At the LDA level, hexagonal WAs (P6_3mc, No. 186) (remark: doubtful: it includes the strain energy of another functional's geometry) shows a heat of formation of 0.43 eV/atom.